DFT results

Compound & Space group & Case & Theory & Calculated maximum gap around the Fermi energy [eV] & Calculated gap between the highest occupied and lowest unoccupied levels [eV] \\
\hline
ordered Ge3.5Si3.5C & Cm & - & HSE & 0.232 & 0.232 \\
B4PAs2Sb & R3m & neutral antimony-on-phosphorus antisite defect, 32-atom host supercell & HSEsol & 1.158 & 1.158 \\